| formula | space group | method | max. static d_eff (all polarizations parallel) [pm/V] | powder average of the second-order non-linear coefficient d at zero frequency [pm/V] |
|---|---|---|---|---|
| monoclinic Al₃B₃H₃O₁₂Y | No. 9 | r2SCAN, static, by perturbation theory | 0.52 | 0.30 |
| tetragonal GeMg₂Se₄ | No. 121 | r2SCAN, static, by perturbation theory | 18.74 | 13.72 |
| trigonal Br₃Cl₃INb₃Te | No. 156 | r2SCAN, static, by perturbation theory | 273.18 | 115.31 |
| orthorhombic phosphorus oxynitride | No. 29 | r2SCAN, static, by perturbation theory | 1.99 | 0.95 |
| monoclinic antimony thiophosphate | No. 5 | r2SCAN, static, by perturbation theory | 62.42 | 37.57 |
| hexagonal B₃NO₁₁Si₄ | No. 174 | r2SCAN, static, by perturbation theory | 1.52 | 1.05 |